Within GGA-PBEsol, a neutral In antisite on the As site in tetragonal In₄GaNAs₄ (I4̄, No. 82) (relative to the pure elements, supercell of 30 atoms) is found to have a formation energy of 2.15 eV.
Within GGA-PBEsol, the (100) surface of AlSb (P42/mnm) (11.2 Å film) is found to have a VBM depth below vacuum of 5.01 eV. Experiment gives AlSb (F-43m) an ionisation energy of 5.2 eV.
Ag-site Zn in tetragonal AgCu₃ (P4/mmm, No. 123) (12.5% Zn substitution) was studied in HSE, where its DOS within ~0.4 eV of EF equals 0.228 states/eV per atom.
Within EAM (force field), tetragonal Co₃PdNi₃ (I4mm, No. 107) is found to have a mean atomic volume of 11.6 Å3/atom.
Within GGA-PBEsol, tetragonal Co₄PtNi₁₅ (P4/mmm, No. 123) is found to have an E_f of 0.00 eV atom⁻¹.
Within HISS, a (100) film of BaTiNiAs2 (about 12 Å thick) is found to have a largest local spin magnetic moment μ_spin of 0.885 Bohr magnetons.
Within r²SCAN+SOC, a neutral Zn antisite on the Sc site in tetragonal Sr₂ScPt₄Zn₃ (P4̄m2, No. 115) (relative to the pure elements, supercell of 40 atoms) (remark: doubtful: it includes the strain energy of another functional's geometry) is found to have a formation energy of 0.99 eV.
Within GGA-PBEsol, cubic Pd₆Ag₂B (Fm3̄m, No. 225) (remark: doubtful) is found to have a DOS within ~0.4 eV of EF of 0.537 states/eV per atom.